DFT results

Calculations on a free-standing 2D crystal of MgI₂ with PBE+D3(BJ) yield a lattice constant a of 4.128 Å, an avg. NN distance rNN of 2.917 Å and a z_max − z_min of the atomic positions of 3.363 Å.